Simulation summary

At the HSE06 on r²SCAN geometries level, an O atom (bonded to 1 In, 1 Ga and 2 Zn; 3.09 Å from the defect) at an O vacancy with one H 2.7 Å away (charge -1; as H on metal; the missing O was bonded to 2 In and 2 Zn; the metals nearest to the vacant site are In at 1.7 Å, Zn at 1.9 Å, In at 2.0 Å, Zn at 2.7 Å and Ga at 3.6 Å) in amorphous mixed oxide of indium, gallium and zinc in the atomic proportions 5:1:6 (remark: such values missed their lab check; a learned potential made the glass; it may ionize in a larger cell; metals trap two of the electrons, and in HSE06 such forms are almost never as stable as charge +1; the sign means little, as η is near 1) shows a ¹⁷O C_Q of -1.92 MHz.